At the r2SCAN-D4//ωB97X-D3(BJ) level, gaseous CoCl(CO)3 (name: tricarbonylchlorocobalt) (remark: not checked against measurements; the double hybrid and the other functionals disagree; a ground state's spin is unsure) shows a vertical electron affinity (VEA) of 1.60 eV.
According to CCSD(T)//ωB97X-D3(BJ), gaseous RuI4 (name: ruthenium tetraiodide) (remark: not checked against measurements; probably a little low, as the bonds to iodine come out too short) has a vertical electron affinity (VEA) of 2.99 eV.
At the B2GP-PLYP-D3(BJ)//ωB97X-D3(BJ) level, gaseous Ni(CO)2(CNMe) (name: dicarbonyl(methyl isocyanide)nickel) (remark: not checked against measurements) shows a vertical electron affinity (VEA) of -0.04 eV, an electron affinity E(optimized neutral) − E(optimized anion) of 0.52 eV and a negative-ion vertical detachment energy of 1.02 eV.
According to B2GP-PLYP-D3(BJ)//ωB97X-D3(BJ), gaseous SnI3 (name: tin triiodide) (remark: not checked against measurements; probably a little low, as the bonds to iodine come out too short) has a vertical electron affinity (VEA) of 3.13 eV and a negative-ion vertical detachment energy of 4.02 eV.
According to B2GP-PLYP-D3(BJ)//ωB97X-D3(BJ), gaseous FeBr2(CO) (name: dibromo(carbonyl)iron) (remark: not checked against measurements; the double hybrid and the other functionals disagree; spin-contaminated; an electronic state is unsure) has a vertical electron affinity (VEA) of 1.18 eV.
According to PBE0-D3(BJ)//ωB97X-D3(BJ), gaseous Fe(CO)2 (name: dicarbonyliron) (remark: not checked against measurements; the double hybrid and the other functionals disagree) has a vertical electron affinity (VEA) of 0.89 eV.
At the CCSD(T)//ωB97X-D3(BJ) level, gaseous TiEtCl (name: chloro(ethyl)titanium) (remark: not checked against measurements; spin-contaminated) shows a vertical electron affinity (VEA) of 0.66 eV.
At the PBE0-D3(BJ)//ωB97X-D3(BJ) level, gaseous LaI2 (name: lanthanum diiodide) (remark: not checked against measurements; probably a little low, as the bonds to iodine come out too short) shows a vertical electron affinity (VEA) of 1.25 eV and a negative-ion vertical detachment energy of 1.55 eV.
At the ωB97M-V//ωB97X-D3(BJ) level, gaseous Si(SiCl3)Cl (name: chloro(trichlorosilyl)silicon) (remark: not checked against measurements) shows a vertical electron affinity (VEA) of 1.83 eV, an electron affinity E(optimized neutral) − E(optimized anion) of 2.24 eV and a negative-ion vertical detachment energy of 2.52 eV.
According to PBE0-D3(BJ)//ωB97X-D3(BJ), gaseous FeH2(CO) (name: carbonyldihydridoiron) (remark: not checked against measurements; a ground state's spin is unsure; not a one-electron transition, so may not be a spectrum's first strong band) has a vertical electron affinity (VEA) of 1.21 eV.
At the ωB97M-V//ωB97X-D3(BJ) level, gaseous W(CO)4(PF3) (name: tetracarbonyl(trifluorophosphine)tungsten) (remark: not checked against measurements) shows a vertical electron affinity (VEA) of 1.98 eV, an electron affinity E(optimized neutral) − E(optimized anion) of 2.24 eV and a negative-ion vertical detachment energy of 2.54 eV.
According to CCSD(T)//ωB97X-D3(BJ), gaseous CuO (name: copper monoxide) (remark: not checked against measurements; lacks the spin-orbit correction) has a vertical electron affinity (VEA) of 1.70 eV.
According to r2SCAN-D4//ωB97X-D3(BJ), gaseous BHBr2 (name: dibromoborane) (remark: not checked against measurements) has a vertical electron affinity (VEA) of 0.30 eV, an electron affinity E(optimized neutral) − E(optimized anion) of 0.74 eV and a negative-ion vertical detachment energy of 1.63 eV.
At the ωB97M-V//ωB97X-D3(BJ) level, gaseous CrO2Me2 (name: dimethyldioxochromium) (remark: not checked against measurements; unsure, as CCSD(T) disagrees) shows a vertical electron affinity (VEA) of 2.26 eV and an electron affinity E(optimized neutral) − E(optimized anion) of 2.78 eV.
At the CCSD(T)//ωB97X-D3(BJ) level, gaseous SeI (name: selenium monoiodide) (remark: not checked against measurements; probably a little low, as the bonds to iodine come out too short) shows a vertical electron affinity (VEA) of 2.35 eV and a negative-ion vertical detachment energy of 2.47 eV.
According to r2SCAN-D4//ωB97X-D3(BJ), gaseous (CF3CO)2O (name: trifluoroacetic anhydride) (remark: not checked against measurements) has a vertical electron affinity (VEA) of 0.89 eV and a negative-ion vertical detachment energy of 2.78 eV.
According to r2SCAN-D4//ωB97X-D3(BJ), gaseous MoO2I2 (name: diiododioxomolybdenum) (remark: not checked against measurements; probably a little low, as the bonds to iodine come out too short) has a vertical electron affinity (VEA) of 2.07 eV and a negative-ion vertical detachment energy of 2.84 eV.
At the CCSD(T)//ωB97X-D3(BJ) level, gaseous RhBr3 (name: rhodium tribromide) (remark: not checked against measurements; a ground state's spin is unsure; spin-contaminated) shows a vertical electron affinity (VEA) of 2.93 eV.
At the PBE0-D3(BJ)//ωB97X-D3(BJ) level, gaseous ZrCl2I (name: dichloroiodozirconium) (remark: not checked against measurements; probably a little low, as the bonds to iodine come out too short) shows a vertical electron affinity (VEA) of 1.27 eV.
According to PBE0-D3(BJ)//ωB97X-D3(BJ), gaseous AlH2Cl (name: chlorodihydridoaluminium) (remark: not checked against measurements) has a vertical electron affinity (VEA) of 0.23 eV, an electron affinity E(optimized neutral) − E(optimized anion) of 0.72 eV and a negative-ion vertical detachment energy of 1.57 eV.
At the r2SCAN-D4//ωB97X-D3(BJ) level, gaseous CoI (name: cobalt monoiodide) (remark: not checked against measurements; probably a little low, as the bonds to iodine come out too short) shows a vertical electron affinity (VEA) of 1.61 eV.
According to B2GP-PLYP-D3(BJ)//ωB97X-D3(BJ), gaseous Ru(OMe) (name: methoxoruthenium) (remark: not checked against measurements; not a one-electron transition, so may not be a spectrum's first strong band) has a vertical electron affinity (VEA) of 0.78 eV.
According to r2SCAN-D4//ωB97X-D3(BJ), gaseous Cl2 (name: chlorine) (remark: not checked against measurements) has a vertical electron affinity (VEA) of 0.90 eV and a negative-ion vertical detachment energy of 4.22 eV.
According to ωB97M-V//ωB97X-D3(BJ), gaseous GaI3 (name: gallium triiodide) (remark: not checked against measurements; probably a little low, as the bonds to iodine come out too short) has a vertical electron affinity (VEA) of 0.92 eV and a negative-ion vertical detachment energy of 3.07 eV.
At the ωB97M-V//ωB97X-D3(BJ) level, gaseous Ru(allyl)(CO) (name: (allyl)(carbonyl)ruthenium) (remark: not checked against measurements; spin-contaminated) shows a vertical electron affinity (VEA) of 0.70 eV.
According to CCSD(T)//ωB97X-D3(BJ), gaseous ScF (name: scandium monofluoride) (remark: not checked against measurements) has a vertical electron affinity (VEA) of 0.67 eV, an electron affinity E(optimized neutral) − E(optimized anion) of 0.76 eV and a negative-ion vertical detachment energy of 0.92 eV.
According to CCSD(T)//ωB97X-D3(BJ), gaseous RhF4 (name: rhodium tetrafluoride) (remark: not checked against measurements) has a vertical electron affinity (VEA) of 4.69 eV and an electron affinity E(optimized neutral) − E(optimized anion) of 5.01 eV.
At the B2GP-PLYP-D3(BJ)//ωB97X-D3(BJ) level, gaseous CuCl(OH) (name: chloro(hydroxo)copper) (remark: not checked against measurements; the double hybrid and the other functionals disagree) shows a vertical electron affinity (VEA) of 4.04 eV, an electron affinity E(optimized neutral) − E(optimized anion) of 4.10 eV and a negative-ion vertical detachment energy of 4.32 eV.
At the PBE0-D3(BJ)//ωB97X-D3(BJ) level, gaseous VI3 (name: vanadium triiodide) (remark: not checked against measurements; probably a little low, as the bonds to iodine come out too short) shows a vertical electron affinity (VEA) of 2.92 eV and a negative-ion vertical detachment energy of 3.61 eV.
According to PBE0-D3(BJ)//ωB97X-D3(BJ), gaseous SiFI (name: fluoroiodosilylene) (remark: not checked against measurements) has a vertical electron affinity (VEA) of 1.03 eV, an electron affinity E(optimized neutral) − E(optimized anion) of 1.28 eV and a negative-ion vertical detachment energy of 1.44 eV.
According to r2SCAN-D4//ωB97X-D3(BJ), gaseous Ir(CNMe) (name: (methyl isocyanide)iridium) (remark: not checked against measurements; includes a large, rough spin-orbit shift) has a vertical electron affinity (VEA) of 0.36 eV, an electron affinity E(optimized neutral) − E(optimized anion) of 0.97 eV and a negative-ion vertical detachment energy of 1.13 eV.
At the r2SCAN-D4//ωB97X-D3(BJ) level, gaseous WI6 (name: tungsten hexaiodide) (remark: not checked against measurements; the neutral has a lower form; probably a little low, as the bonds to iodine come out too short) shows a vertical electron affinity (VEA) of 3.70 eV.